DFT results

[r²SCAN] BaGaAlS4 (P4/nbm), neutral Ga-on-Al antisite, 28-atom cell, from the pure elements: formation energy E_f = 1.14 eV
[DD-r2SCANH] Mg3ZnSe4 (P-43m), Te substituting for Se, 25% Te: calculated maximum bandgap in the neighbourhood of the Fermi energy = 3.493 eV, calculated occupied-unoccupied gap = 3.493 eV